Simulation summary

ωB97M-V/SMD//B3LYP-D4 predicts that the process CH₃C(O)OOH + Si₂H₆ → CH₃COOH + SiH₂(OH)(SiH₃) in the aqueous phase (undissociated molecules at 1 mol/L in pure water, no explicit solvent) (remark: checked against only a few measurements) has a ΔG of reaction (25 °C) of -409.5 kJ/mol and a change in electronic energy on reaction of -417.9 kJ/mol.

r2SCAN-D4/SMD//B3LYP-D4 gives the process HF + Si(NH₂)₂(OSiH₃)(NHSiH₃) → SiH₃(NH₂) + SiF(NH₂)₂(OSiH₃) in the aqueous phase (undissociated molecules at 1 mol/L in pure water, no explicit solvent) (remark: checked against only a few measurements; the continuum hydrates HF too weakly) a ΔG of reaction (25 °C) of -84.8 kJ/mol.

DLPNO-CCSD(T)/CBS//B3LYP-D4 plus ωB97M-V/SMD solvation predicts that the reaction Si(OH)₂(CH₃)(OSi(OH)₃) + HF = SiF(OH)₂(CH₃) + Si(OH)₄ (aqueous, as written) (undissociated molecules at 1 mol/L in pure water, no explicit solvent) (remark: checked against only a few measurements; the continuum hydrates HF too weakly) has a ΔG of reaction (25 °C) of -33.5 kJ/mol.

ωB97M-V/SMD//B3LYP-D4 gives the aqueous reaction H2O2 + Ge(OH)3(OSiH3) → Ge(OH)3(OOH) + SiH3(OH) (undissociated molecules at 1 mol/L in pure water, no explicit solvent) (remark: checked against only a few measurements) a ΔG of reaction (25 °C) of 21.6 kJ/mol and a change in electronic energy on reaction of 23.6 kJ/mol.

ωB97M-V/SMD//B3LYP-D4 predicts that the process SiF₃(SnH₃) + H₂O₂ → SiF₃(OSnH₃) + H₂O in the aqueous phase (undissociated molecules at 1 mol/L in pure water, no explicit solvent) (remark: checked against only a few measurements) has a ΔG of reaction (25 °C) of -472.6 kJ/mol and a change in electronic energy on reaction of -487.7 kJ/mol.

ωB97M-V/SMD//B3LYP-D4 gives the aqueous reaction HF + H8F2O5Si5 (SMILES F[Si]1(F)O[SiH2]O[SiH2]O[SiH2]O[SiH2]O1) → SiF3(OSiH2OSiH2OSiH2OSiH2OH) (undissociated molecules at 1 mol/L in pure water, no explicit solvent) (remark: checked against only a few measurements; the continuum hydrates HF too weakly) a ΔG of reaction (25 °C) of 4.1 kJ/mol and a change in electronic energy on reaction of -32.6 kJ/mol.

LC-ωPBE-D3(BJ)/SMD//B3LYP-D4 predicts that the Si(OH)₃(OB(OH)₂) → Si(OH)₃(OP(O)(OH)₂) step in water (H₃PO₄ consumed, B(OH)₃ produced) (undissociated molecules at 1 mol/L in pure water, no explicit solvent) (remark: checked against only a few measurements) has a ΔG of reaction (25 °C) of -5.1 kJ/mol.

ωB97M-V/SMD//B3LYP-D4 gives the aqueous reaction H2O + SiH(SiH3)2(OSiH3) → SiH(OH)(SiH3)(OSiH3) + SiH4 (undissociated molecules at 1 mol/L in pure water, no explicit solvent) (remark: checked against only a few measurements) a ΔG of reaction (25 °C) of -109.8 kJ/mol and a change in electronic energy on reaction of -95.8 kJ/mol.

DLPNO-CCSD(T)/CBS//B3LYP-D4 plus ωB97M-V/SMD solvation gives the aqueous reaction H2O + SiH2(OH)(SbH2) → SiH2(OH)2 + SbH3 (undissociated molecules at 1 mol/L in pure water, no explicit solvent) (remark: checked against only a few measurements) a ΔG of reaction (25 °C) of -81.2 kJ/mol.

PBE0-D3(BJ)/SMD//B3LYP-D4 predicts that the process HCl + GeH₃(OH) → H₂O + GeH₃Cl in the aqueous phase (undissociated molecules at 1 mol/L in pure water, no explicit solvent) (remark: checked against only a few measurements) has a ΔG of reaction (25 °C) of -53.8 kJ/mol.

PBE0-D3(BJ)/SMD//B3LYP-D4 gives the process H₂O + GeH₃(GeH₃) → GeH₄ + GeH₃(OH) in the aqueous phase (undissociated molecules at 1 mol/L in pure water, no explicit solvent) (remark: checked against only a few measurements) a ΔG of reaction (25 °C) of 15.5 kJ/mol.

ωB97M-V/C-PCM//B3LYP-D4 predicts that the transformation of Nb(O)(OH)₂(ONb(O)(OH)₂) into Nb(O)F(OH)₂ and Nb(O)(OH)₃ by reaction with HF under aqueous conditions (undissociated molecules at 1 mol/L in pure water, no explicit solvent) (remark: checked against only a few measurements) has a ΔG of reaction (25 °C) of -24.3 kJ/mol.

ωB97M-V/C-PCM//B3LYP-D4 predicts that the aqueous reaction H3PO4 + Al(OH)2(OAlF(OH)(H2O))(H2O) → P(O)(OH)2(OAlF(OH)(H2O)) + Al(OH)3(H2O) (undissociated molecules at 1 mol/L in pure water, no explicit solvent) (remark: checked against only a few measurements) has a ΔG of reaction (25 °C) of 5.0 kJ/mol.

ωB97M-V/SMD//B3LYP-D4 predicts that the aqueous reaction H3PO4 + SiF3(OS(O)2(OH)) → SiF3(OP(O)(OH)2) + H2SO4 (undissociated molecules at 1 mol/L in pure water, no explicit solvent) (remark: checked against only a few measurements) has a ΔG of reaction (25 °C) of -25.2 kJ/mol and a change in electronic energy on reaction of -25.2 kJ/mol.

PBE0-D3(BJ)/SMD//B3LYP-D4 gives the aqueous reaction H2O + B(OH)2(NHSiH3) → SiH3(NH2) + B(OH)3 (undissociated molecules at 1 mol/L in pure water, no explicit solvent) (remark: checked against only a few measurements) a ΔG of reaction (25 °C) of -25.3 kJ/mol.

PBE0-D3(BJ)/SMD//B3LYP-D4 gives the aqueous reaction HF + Si(NH2)(OSiH3)2(NHSiH3) → SiH3(NH2) + SiF(NH2)(OSiH3)2 (undissociated molecules at 1 mol/L in pure water, no explicit solvent) (remark: checked against only a few measurements; the continuum hydrates HF too weakly) a ΔG of reaction (25 °C) of -66.9 kJ/mol.

PBE0-D3(BJ)/SMD//B3LYP-D4 gives the aqueous reaction H3PO4 + [Si(OH)3(OAl(OH)3)]⁻ → [P(O)(OH)2(OAl(OH)3)]⁻ + Si(OH)4 (undissociated molecules at 1 mol/L in pure water, no explicit solvent) (remark: checked against only a few measurements) a ΔG of reaction (25 °C) of -35.1 kJ/mol.

DLPNO-CCSD(T)/CBS//B3LYP-D4 plus ωB97M-V/SMD solvation gives the transformation of Si(OH)₃(OAl(OH)₂(H₂O)) into Al(OH)₂(OOH)(H₂O) and Si(OH)₄ by reaction with H₂O₂ under aqueous conditions (undissociated molecules at 1 mol/L in pure water, no explicit solvent) (remark: checked against only a few measurements) a ΔG of reaction (25 °C) of 31.0 kJ/mol.

LC-ωPBE-D3(BJ)/SMD//B3LYP-D4 predicts that the process H₂O₂ + GeH₂(SiH₃)₂ → H₂O + GeH(OH)(SiH₃)₂ in the aqueous phase (undissociated molecules at 1 mol/L in pure water, no explicit solvent) (remark: checked against only a few measurements) has a ΔG of reaction (25 °C) of -346.3 kJ/mol.

PBE0-D3(BJ)/SMD//B3LYP-D4 gives the aqueous reaction SiF(OH)2(CH3) + H2O → CH4 + SiF(OH)3 (undissociated molecules at 1 mol/L in pure water, no explicit solvent) (remark: checked against only a few measurements) a ΔG of reaction (25 °C) of -88.8 kJ/mol.

ωB97M-V/SMD//B3LYP-D4 gives the aqueous reaction HF + Si(OH)(NHSiH3)3 → SiH3(NH2) + SiF(OH)(NHSiH3)2 (undissociated molecules at 1 mol/L in pure water, no explicit solvent) (remark: checked against only a few measurements; the continuum hydrates HF too weakly) a ΔG of reaction (25 °C) of -74.9 kJ/mol and a change in electronic energy on reaction of -65.8 kJ/mol.

LC-ωPBE-D3(BJ)/SMD//B3LYP-D4 predicts that the aqueous reaction CH3C(O)OOH + H14Si9 (SMILES [SiH2]1[SiH]2[SiH2][SiH]3[SiH2][SiH]1[SiH2][SiH]3[SiH2]2) → CH3COOH + H14OSi9 (SMILES O1[SiH2][SiH]2[SiH2][SiH]3[SiH2][SiH]1[SiH]([SiH2]2)[SiH2]3) (undissociated molecules at 1 mol/L in pure water, no explicit solvent) (remark: checked against only a few measurements) has a ΔG of reaction (25 °C) of -467.2 kJ/mol.

r2SCAN-D4/SMD//B3LYP-D4 gives the transformation of Si(OH)₃(OSiF(OH)₂) into SiF₂(OH)₂ and Si(OH)₄ by reaction with HF under aqueous conditions (undissociated molecules at 1 mol/L in pure water, no explicit solvent) (remark: checked against only a few measurements; the continuum hydrates HF too weakly) a ΔG of reaction (25 °C) of -29.9 kJ/mol.

PBE0-D3(BJ)/SMD//B3LYP-D4 gives the aqueous reaction H3PO4 + SiH2(SiH3)2 → P(O)(OH)2(OSiH(SiH3)2) + H2 (undissociated molecules at 1 mol/L in pure water, no explicit solvent) (remark: checked against only a few measurements) a ΔG of reaction (25 °C) of -32.2 kJ/mol.